First-principles data

crystal & case & functional & remark & ¹⁴N isotropic hyperfine coupling constant [MHz] & ¹⁴N anisotropic hyperfine constant b (A∥ = a + 2b) [MHz] \\
\hline
aluminum nitride (AlN) & Ge–vacancy defect pair (Ge$_\text{Al}$–V$_\text{Al}$), charge 0, spin 1, about C1 symmetry, nucleus: N with 3 Al at 1.87 to 1.88 Å, with the most spin & r2SCAN on HSE06 geometries & in a test radical the isotropic part was over 25% off the all-electron value & 25.3 & 17.6 \\